Simulation summary

When clinopyroxene ZnSiO3 (C2/c) is calculated with r²SCAN+rVV10, the G is 55 GPa and the tensile modulus is 139 GPa.